Computed values

Calculations on a Ru atom (in C7H9Ru; bonded to 5 C, and to 4 Ir of the surface) of the adsorbed product of the step Ru(EtCp)2 → Ru(EtCp)* + EtCp* on bare Ir(111) slab (0.98 nm⁻² coverage) with RPBE ΔSCF on r2SCAN+rVV10 geometries (remark: not checked against measurements; the product may have lower forms; less sure for a transition metal in a compound) yield a core-level Ru 3d5/2 binding-energy shift (relative to Ru bonded to 10 C in gaseous Ru(EtCp)2, after adding the adsorbate-free surface's work function) of -0.35 eV.
With r2SCAN, we obtain for a Zn atom (neighbours O at 1.88, 2.12 and 2.12 Å; H at 1.57 Å; nearest metal In at 2.83 Å; 1.57 Å from the defect) at an O vacancy holding one H (charge 0; as H on metal; the missing O was bonded to 3 In and 1 Zn; nearest metals In at 1.9 Å, In at 2.4 Å, Zn at 2.5 Å, In at 2.6 Å and Zn at 3.6 Å) in a-InGaZnO (In:Ga:Zn = 4:2:3) (remark: not checked against measurements; a learned potential made the glass; it may ionize in a larger cell; the isotropic part lacks core polarization; this form is never the stable one in HSE06) an isotropic ⁶⁷Zn hyperfine coupling of 54.9 MHz, a principal ⁶⁷Zn hyperfine value (smallest in size) of 51.9 MHz, a principal ⁶⁷Zn hyperfine value (middle in size) of 53.4 MHz and a principal ⁶⁷Zn hyperfine value (largest in size) of 59.4 MHz.